Simulation summary

## (20-1) tungsten diarsenide surface in C2/m, monoclinic, terminated by As over As and W
r2SCAN meta-GGA results
surface energy: 0.6 J/m^2

## (110) T-Mg3Mn2Al18 surface, terminated by a half-occupied layer of MgMn over 2 Al
r2SCAN meta-GGA results
surface energy: 1.1 J/m^2

## (10-17) rhombohedral chromium(III) bromide surface, terminated by Br over Br, Br, Cr, Br and Cr
r2SCAN+U+rVV10 results
surface energy: 0.3 J/m^2

## (001) SnIrS surface in P2_1/c, monoclinic, terminated by S over Sn
r2SCAN meta-GGA results
surface energy: 0.8 J/m^2

## Ba2SrSb2 in P21/c, (100) surface, ending in Sr over Sb
r2SCAN+rVV10 results
surface energy: 0.6 J/m^2

## TlBi2 in P6/mmm, (10-11) surface, ending in Bi over Tl
r2SCAN+rVV10 results
surface energy: 0.5 J/m^2

## MgH4C4O6 in C2/c, (110) surface, ending in H over O
r2SCAN meta-GGA results
surface energy: 0.8 J/m^2

## MgFeIr4Ga2 in P4/mmm, (101) surface, ending in half a plane of MgFe over 2 Ir
r2SCAN meta-GGA results
surface energy: 2.5 J/m^2

## (112) Fe2MnGa surface in I4/mmm, tetragonal, terminated by Fe2MnGa over Fe2MnGa
r2SCAN meta-GGA results
surface energy: 1.7 J/m^2

## V3Co in Pm-3n, (100) surface, ending in half a plane of V over V2Co
r2SCAN meta-GGA results
surface energy: 3.2 J/m^2

## CeCoAl in C2/m, (20-1) surface, ending in Ce over Al
r2SCAN meta-GGA results
surface energy: 1.3 J/m^2

## (10-10) Pt2B surface in P6_3/mmc, hexagonal, terminated by Pt2B over Pt2B
r2SCAN meta-GGA results
surface energy: 1.2 J/m^2

## (201) W2FeB2 surface in P4/mbm, tetragonal, terminated by B over W
r2SCAN meta-GGA results
surface energy: 3.0 J/m^2

## CeMg in P4/mmm, (001) surface, ending in half a plane of Mg over Ce
r2SCAN meta-GGA results
surface energy: 1.0 J/m^2

## Tb3WO6(BO3) in P6_3, hexagonal, (10-10) surface, terminated by O over O and O
r2SCAN meta-GGA results
surface energy: 1.4 J/m^2

## (010) calcium orthogermanate surface in Pnma, orthorhombic, terminated by a half-occupied layer of Ca over O
r2SCAN meta-GGA results
surface energy: 1.1 J/m^2

## Ca4YS5 in I4/mmm, (110) surface, ending in Ca4YS5 over Ca4YS5
r2SCAN meta-GGA results
surface energy: 0.6 J/m^2

## (100) Bi2Ga2Al2O9 surface in Pbam, orthorhombic, terminated by Bi over Ga
r2SCAN meta-GGA results
surface energy: 1.2 J/m^2

## YCrS3 in Pnma, (100) surface, ending in 2 S over Y
r2SCAN meta-GGA results
surface energy: 0.9 J/m^2

## YScIr2 in P4/mmm, (100) surface, ending in half a plane of YSc over 2 Ir
r2SCAN meta-GGA results
surface energy: 2.2 J/m^2

## (100) Y5Ir2O12 surface in C2/m, monoclinic, terminated by 2 Y over 2 O
r2SCAN meta-GGA results
surface energy: 1.6 J/m^2

## BaCa4Cu2N4 in P4/ncc, (100) surface, ending in half a plane of Ba over CaN
r2SCAN meta-GGA results
surface energy: 0.8 J/m^2

## (001) SnP2O3Cl8 surface in P-1, triclinic, terminated by a half-occupied layer of Cl over a half-occupied layer of Cl and P
r2SCAN+rVV10 results
surface energy: 0.1 J/m^2

## (101) Y3ScAl4 surface in P4/mmm, tetragonal, terminated by a half-occupied layer of Sc over Al
r2SCAN meta-GGA results
surface energy: 1.4 J/m^2